Simulation summary

HSE06 on r2SCAN geometries run on amorphous indium zinc oxide with an atomic In:Zn ratio of 1:2, In atom (bonded to 5 O at 2.07 to 2.28 Å) (the lower in coupling of 2 such), defect-free quenched configuration #6 (remark: such values missed their lab check, which had only other elements; a learned potential made the glass) finished: C_Q (e²qQ/h) of ¹¹⁵In = -203 MHz
HSE06 on r2SCAN geometries run on amorphous indium gallium oxide with an atomic In:Ga ratio of 1:2, In atom (bonded to 7 O; 3.56 Å from the defect) at an O vacancy (charge +2; the missing O was bonded to 2 Ga; nearest metals Ga at 2.2 Å, Ga at 2.7 Å, Ga at 2.9 Å, In at 3.4 Å and In at 3.5 Å) (remark: such values missed their lab check, which had only other elements; a learned potential made the glass) finished: C_Q (e²qQ/h) of ¹¹⁵In = -55 MHz
HSE06 on r2SCAN geometries run on amorphous In-Ga-Zn oxide (In:Ga:Zn = 2:3:1), In atom (bonded to 5 O; 3.96 Å from the defect) at an O vacancy (charge 0; the missing O was bonded to 1 In and 2 Ga; nearest metals Ga at 1.6 Å, Ga at 1.6 Å, In at 2.3 Å, Ga at 3.5 Å and Ga at 3.8 Å) (remark: such values missed their lab check, which had only other elements; a learned potential made the glass) finished: C_Q (e²qQ/h) of ¹¹⁵In = -322 MHz
HSE06 on r2SCAN geometries run on amorphous In-Zn oxide (In:Zn = 2:1), In atom (bonded to 6 O; 3.80 Å from the defect) at an O vacancy holding two H (charge +2; as one H on metal and a hydroxyl; the missing O was bonded to 4 In; nearest metals In at 1.9 Å, In at 2.0 Å, In at 2.4 Å, In at 2.6 Å and In at 3.3 Å) (remark: such values missed their lab check, which had only other elements; a learned potential made the glass; includes a lasting rearrangement of the glass; the sign means little, as η is near 1) finished: C_Q (e²qQ/h) of ¹¹⁵In = 206 MHz
r2SCAN meta-GGA run on amorphous indium zinc oxide with an atomic In:Zn ratio of 5:1, In atom (neighbours O at 2.02, 2.07, 2.09 and 2.13 Å; nearest metal In at 3.20 Å; 3.0 Å from the defect) at interstitial H (charge +1; as a hydroxyl; nearest metals Zn at 2.4 Å, In at 2.7 Å, In at 2.8 Å, In at 3.0 Å and In at 3.5 Å) (remark: such values missed their lab check, which had only other elements; a learned potential made the glass) finished: C_Q (e²qQ/h) of ¹¹⁵In = 221 MHz, ηQ = 0.78
HSE06 on r2SCAN geometries run on amorphous indium gallium oxide with an atomic In:Ga ratio of 1:1, In atom (neighbours O at 2.09, 2.14, 2.19, 2.26, 2.34 and 2.52 Å; nearest metal In at 3.13 Å; 2.22 Å from the defect) at an O vacancy (charge +2; the missing O was bonded to 4 In; nearest metals In at 2.1 Å, In at 2.2 Å, In at 2.2 Å, In at 2.2 Å and Ga at 3.4 Å) (remark: such values missed their lab check, which had only other elements; a learned potential made the glass) finished: C_Q (e²qQ/h) of ¹¹⁵In = 242 MHz, ηQ = 0.73
r2SCAN meta-GGA run on amorphous In-Ga oxide (In:Ga = 3:1), In atom (bonded to 5 O at 2.06 to 2.27 Å), defect-free, quenched sample 6 (remark: such values missed their lab check, which had only other elements; a learned potential made the glass) finished: C_Q (e²qQ/h) of ¹¹⁵In = 357 MHz, ηQ = 0.31
HSE06 on r2SCAN geometries run on amorphous indium gallium oxide with an atomic In:Ga ratio of 2:1, In atom (bonded to 6 O; 3.32 Å from the defect) at interstitial H (charge -1; as H on metal; nearest metals Ga at 1.8 Å, In at 1.9 Å, Ga at 2.5 Å, Ga at 2.9 Å and Ga at 3.1 Å) (remark: such values missed their lab check, which had only other elements; a learned potential made the glass; usually not the lowest form at this charge) finished: C_Q (e²qQ/h) of ¹¹⁵In = -291 MHz
HSE06 on r2SCAN geometries run on a-In–Ga–Zn–O with cation ratio In:Ga:Zn = 1:2:1, In atom (bonded to 4 O; to 6 O without the defect; 3.22 Å from the defect) at interstitial H (charge -1; as H on metal; nearest metals Zn at 1.6 Å, Ga at 1.8 Å, Ga at 2.6 Å, Ga at 3.2 Å and In at 3.2 Å) (remark: such values missed their lab check, which had only other elements; a learned potential made the glass; usually not the lowest form at this charge; includes a lasting rearrangement of the glass) finished: C_Q (e²qQ/h) of ¹¹⁵In = 207 MHz
r2SCAN meta-GGA run on amorphous In-Ga-Zn oxide (In:Ga:Zn = 2:1:2), In atom (bonded to 6 O at 2.13 to 2.28 Å), defect-free, quenched sample 6 (remark: such values missed their lab check, which had only other elements; a learned potential made the glass) finished: C_Q (e²qQ/h) of ¹¹⁵In = -101 MHz, ηQ = 0.48
r2SCAN meta-GGA run on amorphous In-Ga-Zn oxide (In:Ga:Zn = 3:2:1), In atom (bonded to 6 O at 2.06 to 2.29 Å), defect-free, quenched sample 7 (remark: such values missed their lab check, which had only other elements; a learned potential made the glass) finished: C_Q (e²qQ/h) of ¹¹⁵In = -173 MHz, ηQ = 0.08
LAK on r2SCAN geometries run on InGaZnO₄ in a low-density amorphous state at 5.24 g/cm³, In atom (bonded to 5 O; 3.49 Å from the defect) at an O vacancy with one H 2.5 Å away (charge -1; as H on metal; the missing O was bonded to 1 In and 2 Zn; the metals nearest to the vacant site are Zn at 1.2 Å, In at 1.9 Å, Zn at 2.8 Å, Ga at 3.1 Å and Ga at 3.4 Å) (remark: such values missed their lab check, which had only other elements; a learned potential made the glass; metals trap two of the electrons, and in HSE06 such forms are almost never as stable as charge +1) finished: C_Q (e²qQ/h) of ¹¹⁵In = -291 MHz
LAK on r2SCAN geometries run on a-In–Ga–Zn–O with cation ratio In:Ga:Zn = 5:1:6, In atom (bonded to 6 O; 3.68 Å from the defect) at an O vacancy holding one H (charge -1; as H on metal; the missing O was bonded to 2 In and 1 Ga; nearest metals Ga at 1.6 Å, In at 1.7 Å, In at 2.4 Å, Zn at 3.3 Å and Zn at 3.7 Å) (remark: such values missed their lab check, which had only other elements; a learned potential made the glass; it may ionize in a larger cell; metals trap two of the electrons, and in HSE06 such forms are almost never as stable as charge +1) finished: C_Q (e²qQ/h) of ¹¹⁵In = -204 MHz
HSE06 on r2SCAN geometries run on In₂O₃ (amorphous), In atom (bonded to 5 O at 2.02 to 2.38 Å), defect-free quenched configuration #7 (remark: such values missed their lab check, which had only other elements; a learned potential made the glass) finished: C_Q (e²qQ/h) of ¹¹⁵In = 345 MHz
HSE06 on r2SCAN geometries run on amorphous In-Ga-Zn oxide (In:Ga:Zn = 4:1:1), In atom (bonded to 6 O at 2.09 to 2.40 Å), defect-free, quenched sample 6 (remark: such values missed their lab check, which had only other elements; a learned potential made the glass) finished: C_Q (e²qQ/h) of ¹¹⁵In = 198 MHz
HSE06 on r2SCAN geometries run on a-In–Ga–Zn–O with cation ratio In:Ga:Zn = 3:1:1, In atom (bonded to 5 O; 3.26 Å from the defect) at an O vacancy with one H 2.7 Å away (charge -1; as H on metal; the missing O was bonded to 2 In and 1 Ga; the metals nearest to the vacant site are In at 1.5 Å, Ga at 1.7 Å, In at 2.9 Å, Zn at 3.2 Å and In at 3.3 Å) (remark: such values missed their lab check, which had only other elements; a learned potential made the glass; metals trap two of the electrons, and in HSE06 such forms are almost never as stable as charge +1; includes a lasting rearrangement of the glass) finished: C_Q (e²qQ/h) of ¹¹⁵In = -228 MHz
r2SCAN meta-GGA run on amorphous In-Ga-Zn oxide (In:Ga:Zn = 2:1:3), In atom (bonded to 5 O at 2.02 to 2.24 Å), defect-free, quenched sample 7 (remark: such values missed their lab check, which had only other elements; a learned potential made the glass; the sign means little, as η is near 1) finished: C_Q (e²qQ/h) of ¹¹⁵In = -238 MHz, ηQ = 0.90